- Sr2Ir (Fm-3m): MACE-MPA-0 (machine-learned potential) formation energy -0.13 eV/atom
- Ta2WN3 (Amm2, #38): optB86b-vdW formation energy -1.01 eV/atom
- Ga4NAs2Sb (I-42m): DFT-PBEsol formation energy -0.21 eV/atom
- LaGd2In (P4/mmm): hybrid DFT (HSE06) (remark: not the ground state) formation energy -0.25 eV/atom
- Ti2Pt2Pd2InAl (P-4m2): hybrid DFT (HSE06) formation energy -0.94 eV/atom
- HfTiMnAu (P4mm): PET-OMat-S (machine-learned potential) formation energy -0.40 eV/atom
- ZrTi2S2Se4 (P3m1): MS2 (remark: doubtful: it includes the strain energy of another functional's geometry) formation energy -1.34 eV/atom
- RbK2LaI6 (R3): MS0 formation energy -1.74 eV/atom
- Sc2Se (P6_3mc, #186): DFT (r2SCAN) formation energy -1.15 eV/atom
- ordered Mg0.5Zn0.5Cu2 (F-43m, #216): PET-OMat-S (machine-learned potential) formation energy -0.07 eV/atom
- AgAlSe2 (P42/m): DFT (LDA) formation energy -0.47 eV/atom
- CsAg2F3 (Immm, #71): r2SCAN+SOC formation energy -1.72 eV/atom